First-principles data

When H2 adsorbed on hydroxylated monoclinic ZrO2(-111), with 4.5 bridging OH per nm², carrying the product of O-H* + MoCp2H2 → O-MoH2(C5H5)* + CpH (1.33 nm² cell) is calculated with r2SCAN+rVV10, the change in the cell's dipole moment on adsorption (positive if its positive end points outward) is 0.03 e Å, the zero-point correction to the adsorption energy is 0.08 eV and the harmonic entropy of adsorption (250 °C, 1 bar) is -89 J/(mol K). When H2O adsorbed on a full inhibitor layer of iodoethane (bound by EtI → C2H5* + I*; 1.7 per nm²) on a-HfO2 slab with 6.7 surface OH per nm² (1.19 nm² supercell) is calculated with r2SCAN+rVV10 (remark: one patch of a glass that a learned potential made), the change in the cell's dipole moment on adsorption (positive if its positive end points outward) is 0.12 e Å, the zero-point correction to the adsorption energy is 0.09 eV and the harmonic entropy of adsorption (250 °C, 1 bar) is -146 J/(mol K). We ran r2SCAN+rVV10 on H2O adsorbed on a full inhibitor layer of butyltrihydroxysilane (bound by Si(nBu)(OH)3 + NH2* → SiC4H11O3* + NH3; 3.4 per nm²) on amorphous Si3N4 with 4.3 NH2 and 4.3 NH per nm² (1.16 nm² cell) (remark: one patch of a glass that a learned potential made; the slab has a lower form) and found that its change in the cell's dipole moment on adsorption (positive if its positive end points outward) is -0.10 e Å, its zero-point correction to the adsorption energy is 0.11 eV and its harmonic entropy of adsorption (250 °C, 1 bar) is -153 J/(mol K). We ran r2SCAN+rVV10 on H2 adsorbed on methylated amorphous SiO2 (a model of SiOCH), with 2.8 Si-CH3 and 1.4 OH per nm², carrying the product of O-H* + Ru(acac)2(CO)2 → O-Ru(acac)(CO)2* + Hacac (1.45 nm² supercell) (remark: one patch of a glass that a learned potential made; the slab may have a lower form) and found that its change in the cell's dipole moment on adsorption (positive if its positive end points outward) is 0.39 e Å, its zero-point correction to the adsorption energy is 0.18 eV and its harmonic entropy of adsorption (250 °C, 1 bar) is -124 J/(mol K). We ran r2SCAN+rVV10 on H2O adsorbed on a full inhibitor layer of (dimethylamino)trimethylsilane (bound by SiMe3(NMe2) → SiC5H14N* + ½ H2; 2.0 per nm²) on bare Co(0001) (1.47 nm² cell) and found that its change in the cell's dipole moment on adsorption (positive if its positive end points outward) is -0.16 e Å, its change in work function on adsorption is 0.19 eV, its zero-point correction to the adsorption energy is 0.05 eV and its harmonic entropy of adsorption (250 °C, 1 bar) is -118 J/(mol K). We ran r2SCAN+rVV10 on tetrakis(tert-butoxo)hafnium adsorbed on (0001) face of ruthenium with atomic oxygen adsorbed in one of every four hcp hollows (2×2 periodicity) (1.76 nm² supercell) (remark: includes a rearrangement of the surface) and found that its change in the cell's dipole moment on adsorption (positive if its positive end points outward) is 1.05 e Å, its change in work function on adsorption is -1.08 eV, its zero-point correction to the adsorption energy is 0.03 eV and its harmonic entropy of adsorption (250 °C, 1 bar) is -309 J/(mol K). We ran r2SCAN+rVV10 on H2 adsorbed on disordered RuO2 layer on Ru(0001), with 3.8 OH per nm² (a model of ruthenium's native oxide), carrying the product of O-H* + MoOCl4 → O-MoOCl3* + HCl (1.57 nm² supercell) (remark: one patch of a glass that a learned potential made) and found that its change in the cell's dipole moment on adsorption (positive if its positive end points outward) is 0.05 e Å, its change in work function on adsorption is -0.05 eV, its zero-point correction to the adsorption energy is 0.08 eV and its harmonic entropy of adsorption (250 °C, 1 bar) is -91 J/(mol K).